First-principles data

eta6-Cu5Sn4 by DFT (r2SCAN) -> volume 17.5 Å3/atom
monoclinic Pt2CuAu8 (No. 12) by DFT (r2SCAN) -> resistivity–mean free path product along the worst axis 12.4 ×10⁻¹⁶ Ω m²
orthorhombic SrSn2Se4 (No. 62) by r2SCAN+rVV10 -> electron effective mass m* 0.67 m_e
rhombohedral SrMg2Ag4Zn (No. 166) by DFT (r2SCAN) -> average Bader volume of Sr 21.5 Å^3, average Bader volume of Mg 7.8 Å^3, average Bader volume of Ag 29.7 Å^3, average Bader volume of Zn 15.1 Å^3
monoclinic C5H8N2 (No. 14) by r2SCAN+rVV10 -> bulk modulus K 12 GPa
hexagonal GdPdTl (No. 189) by DFT (r2SCAN) -> heat of formation -0.69 eV/atom
orthorhombic Sr8Au3In4N5 (No. 71) by DFT (r2SCAN) -> ⟨q_Bader⟩(Sr) 1.41 e, ⟨q_Bader⟩(Au) -0.19 e, ⟨q_Bader⟩(In) -0.65 e, ⟨q_Bader⟩(N) -1.61 e
monoclinic Mn3Bi2Se2 (No. 12) by DFT (r2SCAN) -> volume magnetization μ0M 0.78 T, spin polarization P at the Fermi energy 75 %
tetragonal Cs2Sr2BiP (No. 99) by hybrid DFT (HSE06) -> calculated direct band gap 1.59 eV, calculated E_gap with SO coupling 1.16 eV, calculated min. direct gap (incl. SOC) 1.16 eV
tetragonal NiPd9Zn2 (No. 123) by DFT (r2SCAN) -> Ni 3d orbital occupancy per atom 8.7, occupied Ni 3d band center relative to the Fermi level -1.97 eV, Pd 4d orbital occupancy per atom 9.4, occupied Pd 4d band center relative to the Fermi level -2.71 eV, Zn 3d orbital occupancy per atom 10, occupied Zn 3d band center relative to the Fermi level -7.00 eV
tetragonal V4GaAl4 (No. 139) by DFT (r2SCAN) -> stiffness matrix element C11 235 GPa, stiffness matrix element C12 26.3 GPa, stiffness matrix element C13 75.2 GPa, stiffness matrix element C33 168 GPa, stiffness matrix element C44 95.6 GPa, stiffness matrix element C66 70.8 GPa
monoclinic Na2Bi(CO3)(PO4) (No. 11) by DFT (r2SCAN) -> P 3p orbital occupancy per atom 1.1, occupied P 3p band centre relative to the VBM -5.01 eV, O 2p orbital occupancy per atom 4.9, occupied O 2p band centre relative to the VBM -2.91 eV
monoclinic LiTl2Cr3F12 (No. 5) by r2SCAN+U -> electron effective mass me* along the b direction 3.7 m_e, me* at 18° from the ab-plane normal 14 m_e
monoclinic C2H4N8O2Rb2 (No. 14) by r2SCAN+rVV10 -> B/G ratio 2.85, P-wave velocity VP 3.93 km s⁻¹, speed of sound (transverse waves) 1.92 km s⁻¹, mean sound speed 2.16 km s⁻¹, TD 278 K, minimum lattice thermal conductivity 0.81 W m⁻¹ K⁻¹
triclinic Li2PbPaBr8 (No. 2) by r2SCAN+rVV10 -> on-site magnetic moment m_Pa 0.97 Bohr magnetons
monoclinic Rb3DyCl6 (No. 14) by r2SCAN+rVV10 -> density-of-states mass of conduction electrons 1.8 m_e, 300 K effective density of conduction-band states NC 6.2e+19 cm⁻³, energy separation to the next conduction band 0.00 eV, effective mass (holes) 12 m_e, mh* (DOS) 13 m_e, effective density of states in the valence band at 300 K 1.2e+21 cm⁻³
Ca3Al3SbSi2O14 (P321) by r2SCAN shifted to the HSE06 gap -> index of refraction at 589 nm for light polarized perpendicular to the c-axis 1.70, n (E ∥ c, λ = 589 nm) 1.71
orthorhombic Zr2Zn3 (No. 43) by DFT (r2SCAN) -> total magnetic moment per atom 0.00 μB/atom
tetragonal K2BaRhO4 (No. 119) by hybrid DFT (HSE06) -> calculated direct band gap 2.59 eV
monoclinic TlHgSnBr5 (No. 15) by r2SCAN+rVV10 -> average Bader volume of Tl 33.9 Å^3, average Bader volume of Hg 26.5 Å^3, average Bader volume of Sn 23.8 Å^3, average Bader volume of Br 39.1 Å^3
Ag2SnCl6 (R-3) by r2SCAN+rVV10 shifted to the HSE06 gap -> index of refraction at 589 nm for light polarized perpendicular to the c-axis 1.99, n (E ∥ c, λ = 589 nm) 1.93
trigonal YMg2Bi2 (No. 164) by r2SCAN+rVV10 -> imaginary part of the interband dielectric function at 0.5 eV 4.4, imaginary part of the interband dielectric function at 0.75 eV 3.8, imaginary part of the interband dielectric function at 1 eV 13, imaginary part of the interband dielectric function at 1.25 eV 9.0, imaginary part of the interband dielectric function at 1.5 eV 6.2, imaginary part of the interband dielectric function at 2 eV 12
Y2Mg3Zn2 (C2/m) by DFT (r2SCAN) -> bulk modulus K 50 GPa
KLi2YCl6 (R3) by hybrid DFT (HSE06) -> calculated direct band gap 6.63 eV, calculated E_gap with SO coupling 6.61 eV